Computed values

Formula & Space group & Case & Method & Surface energy per unit area [J m⁻²] \\
\hline
Sc3SbS & C2/c & (010) surface & r2SCAN & 0.9 \\